{"compound": "Ta2NiRu", "space_group": "I4/mmm, tetragonal", "method": "r²SCAN", "g(E_F) [per eV per atom]": 0.63}
{"compound": "MgZrGaAl", "space_group": "Pmmm, orthorhombic", "method": "r²SCAN", "second-order elastic constant C44 [GPa]": 75.0, "second-order elastic constant C55 [GPa]": 76.5, "second-order elastic constant C66 [GPa]": 75.6}
{"compound": "Ir3Ga7", "space_group": "Im-3m", "method": "r²SCAN", "intensity reflection coefficient at 450 nm [%]": 35, "intensity reflection coefficient at 550 nm [%]": 28, "intensity reflection coefficient at 633 nm [%]": 35, "intensity reflection coefficient at 650 nm [%]": 40}
{"compound": "Rb2Pt3US6", "space_group": "Fmmm, orthorhombic", "method": "r²SCAN", "mean energy of the filled uranium 5f states measured from the valence band edge [eV]": -0.82, "n(S 3p) per atom summed over filled states": 4.6, "mean energy of the filled sulfur 3p states measured from the valence band edge [eV]": -3.61}
{"compound": "TiCo4Ga5", "space_group": "P4/mmm, tetragonal", "method": "r²SCAN", "heat of formation [eV/atom]": -0.25}
{"compound": "La2CuPN", "space_group": "P2_1/m, monoclinic", "method": "r²SCAN", "EFG V_zz (Cu) [×10²¹ V/m²]": 10.7, "EFG asymmetry parameter η at the Cu site": 0.28, "modulus of the copper nuclear quadrupole coupling e²Qq/h [MHz]": 57.0, "maximum copper nuclear quadrupole resonance (NQR) frequency [MHz]": 28.9, "EFG V_zz (P) [×10²¹ V/m²]": -1.97, "EFG asymmetry parameter η at the P site": 0.20}
{"compound": "CoPO4", "space_group": "C2221", "method": "r2SCAN+U", "Neel temperature [K]": 56, "molecular-field ordering temperature [K]": 76, "Θ_CW [K]": -76, "magnon band width [meV]": 9.9, "largest spin-wave velocity [km s⁻¹]": 4.9, "minimum spin-wave velocity [km s⁻¹]": 3.0}
{"compound": "Sc4CBiSb", "space_group": "Cmcm, orthorhombic", "method": "r²SCAN", "magnetisation μ_0M [T]": 0.091, "spin polarization at E_F [%]": 29}
{"compound": "MnNi4Pt7", "space_group": "P-1, triclinic", "method": "r²SCAN", "magnetisation μ_0M [T]": 0.70, "spin polarization at E_F [%]": -55}
{"compound": "LiBaB9O15", "space_group": "R3c", "method": "r²SCAN", "mean Li Bader volume [Å³]": 3.5, "mean Ba Bader volume [Å³]": 25.2, "mean B Bader volume [Å³]": 1.5, "mean O Bader volume [Å³]": 16.5}
{"compound": "Li4Dy3YS8", "space_group": "R-3m, rhombohedral", "method": "r2SCAN shifted to the HSE06 gap", "long-wavelength refractive index": 2.33, "clamped-ion dielectric permittivity ε(∞)": 5.41, "refractive index n (λ = 589 nm)": 2.44, "long-wavelength Δn": 0.094, "refractive-index anisotropy at 589 nm": 0.115, "Abbe no.": 15}
{"compound": "NaCrW2O8", "space_group": "P2/c, monoclinic", "method": "r2SCAN+U", "atomic volume [Å³ per atom]": 11.6}
{"compound": "Bi2ScGaO6", "space_group": "P2_1/c, monoclinic", "method": "r2SCAN shifted to the HSE06 gap", "long-wavelength refractive index": 2.41, "clamped-ion dielectric permittivity ε(∞)": 5.80, "refractive index n (λ = 589 nm)": 2.50, "long-wavelength Δn": 0.044, "refractive-index anisotropy at 589 nm": 0.049, "Abbe no.": 20}
{"compound": "InRhO3", "space_group": "Pnma, orthorhombic", "method": "r²SCAN", "heat of formation [eV/atom]": -1.33}
{"compound": "K2MoI4Cl2", "space_group": "C2/m, monoclinic", "method": "HSE", "theoretical energy gap [eV]": 0.86}
{"compound": "SrZnSn3", "space_group": "I4mm, tetragonal", "method": "r²SCAN", "second-order elastic constant C11 [GPa]": 58.6, "second-order elastic constant C12 [GPa]": 54.4, "second-order elastic constant C13 [GPa]": 30.7, "second-order elastic constant C33 [GPa]": 76.8, "second-order elastic constant C44 [GPa]": 16.7, "second-order elastic constant C66 [GPa]": 3.9}